Calculated properties

r²SCAN+D3(BJ) run on TaTe8Zr3 [R-3m, No. 166], 2D slab, 1-layer finished: mean NN distance = 2.853 angstrom, height difference Δz between the highest and lowest atoms = 3.631 angstrom, lattice parameter along the a axis = 7.811 angstrom
DFT-HSE06 run on Hg2S2Se3TeZn4 [Cm, No. 8] (remark: doubtful: it includes the strain energy of another functional's geometry) finished: HgZn2SSe2–HgZn2STe2 mixing energy (P3m1 endmembers as reference) = 1.848 meV/atom